Computed values

With PBE0@PBE, we obtain for ordered CsZnCl1.5Br1.5 (P-6m2) a theoretical direct band gap of 5.511 eV.
Calculations on AlSbO4 (I-4) (under an applied pressure of 1.5 GPa) with r2SCAN+D3(BJ) yield a theoretical direct band gap of 3.758 eV.